Simulation summary

La₂P₂SSc₄ (Cm) by MACE-MPA-0 (machine-learned potential) -> energy of formation -1.06 eV per atom
Sc2GeAt2 (R-3m), -3% biaxial strain in the (0001) plane by r2SCAN+D3(BJ) -> lattice constant a 3.930 Å, lattice constant c 31.88 Å, density 6.805 g/cm³, mean distance to the nearest neighbour 2.841 Å, shortest distance from Ge to its first shell of neighbours 2.700 Å, longest distance from Ge to its first shell of neighbours 2.700 Å
CdCu₂PbTe₄ (I-42m) by DFT-PBEsol -> volume 30.3 Å³ per atom
ordered Zn₀.₄Hg₀.₆S₀.₄Te₀.₆ (Cm) by DFT-HSE06 -> calculated smallest direct gap 0.290 eV
C₄H₄I₂HgN₂ (C2/c), at the lattice parameters of C₄H₄Br₂HgN₂ by r2SCAN+D3(BJ) -> hole mass (harmonic mean over directions) 0.447 m_e
AlCTi₂ MAX phase, -2% [1-100] uniaxial strain by DFT-PBEsol -> calculated band gap 0.00 eV [experiment: unstrained AlCTi2 (MAX phase, P63/mmc): band gap = 0 eV (a metal, no gap)]
O₆Si₂SrZn (R-3), at the lattice parameters of SrZnC₂O₆ by r2SCAN+D3(BJ)-ATM -> hole mass (harmonic mean over directions) 1.924 m_e
CoMn (Pm-3m), +3% [001] uniaxial strain by WC -> density of states within about 0.2 eV of the Fermi level 0.905 states/eV per atom, mean Fermi velocity 3.139 10⁵ m/s, spin polarisation near the Fermi level 81.29 %, largest spin moment on one atom 2.698 μB
AlBa₆SbSn (P-6) by PET-OMat-S (machine-learned potential) -> bulk modulus 21 GPa
Al₅Co₆Ga (Cmmm), ε_biax = +1% in the (001) plane, all other strains zero by DFT-PBEsol -> density of states within about 0.4 eV of the Fermi level 0.535 states/eV per atom, energy relative to the unstrained cell 3.135 meV/atom, mean in-plane stress, positive in tension 4.230 GPa
Fe₂Mn₂Ni₂Pt (C2/m) by MACE-MPA-0 (machine-learned potential) (remark: without LO-TO splitting) -> top optical phonon 230 cm⁻¹
Cs₂CuKRb₂Sb₂ (R-3m) by DFT-HSE06 -> calculated smallest direct gap 1.453 eV, hole mass (harmonic mean over directions) 1.686 m_e
scheelite SrWO4 (I41/a), +1.5% shear strain between [001] and [100] by GW (G₀W₀@HSE06) -> calculated band gap 7.13 eV
CuNpOP (P4/nmm), +0.8% [001] uniaxial strain by PET-OMat-S (machine-learned potential) -> energy relative to the unstrained cell 0.311 meV/atom, uniaxial stress, positive in tension 0.901 GPa
CdPb₃Se₄ (P4/mmm) by DFT-PBEsol -> bulk modulus 55 GPa
Na₆Si₂O₇ (sodium pyrosilicate) (P2/c), (001) biaxial strain, ε = +2% by DD-r2SCANH -> calculated smallest direct gap 7.537 eV
Pt₃RuSi₄Y₂ (P-4m2) by DFT-r2SCAN -> energy of formation -1.17 eV per atom
AuRhTa (I4mm), (001) biaxial strain, ε = -2.4% by DFT-PBEsol -> reflectance at 589 nm 45.84 %, refractive index at 589 nm 4.658, extinction coefficient at 589 nm 1.546, refractive index at 193 nm 1.667, extinction coefficient at 193 nm 2.384
HLaO₂ (P2₁/m) by DFT-PBEsol -> calculated band gap 3.84 eV
Mg2ScWO6 (C2/m) by DFT-r2SCAN -> density 5.598 g/cm³, mean distance to the nearest neighbour 1.985 Å, lattice constant a 9.246 Å, lattice constant b 5.595 Å, lattice constant c 5.149 Å, β of the conventional cell 123.7 °
MgTl2Se4 (P-42m) by PET-OMat-S (machine-learned potential) -> energy of formation -0.46 eV per atom
C₄CdCoN₄Se₄ (I-4) by MACE-MPA-0 (machine-learned potential) (remark: doubtful: it relaxed to a cell whose proportions differ from the given one's by over 8%) -> volume 26.1 Å³ per atom
Fe₃Ni₄Pt (Pmmm) by SCAN -> density of states within about 0.2 eV of the Fermi level 0.643 states/eV per atom, spin polarisation near the Fermi level -52.59 %, largest spin moment on one atom 3.140 μB
AlNiPdTi (P-6m2), (10-10) biaxial strain, ε = +1% by vdW-DF2 -> calculated band gap 0.00 eV